Calculated properties

| crystal | space group | case | method | Bader effective charge of an individual O atom at a distance of 3.6 Å from the defect center [e] | Bader effective charge of an individual O atom at a distance of 3.7 Å from the defect center [e] | Bader effective charge of an individual O atom at a distance of 3.8 Å from the defect center [e] | Bader effective charge of an individual Hf atom at a distance of 3.8 Å from the defect center [e] | Bader effective charge of an individual O atom at a distance of 3.9 Å from the defect center [e] | Bader effective charge of an individual O atom at a distance of 4.1 Å from the defect center [e] |
|---|---|---|---|---|---|---|---|---|---|
| monoclinic HfO2 | P21/c | Si on Hf's site next to Sr on Hf's site, charge -2 | r²SCAN | -1.34 | -1.33 | -1.29 | 2.61 | -1.35 | -1.31 |